- trigonal La₃AgIn₂ in P3̄m1, #164: r²SCAN magnetisation μ0M 0.051 T, Fermi-level spin polarization 17 %
- trigonal HfNb₃Fe₈ in P3m1, #156: r²SCAN magnetisation μ0M 1.17 T, Fermi-level spin polarization 39 %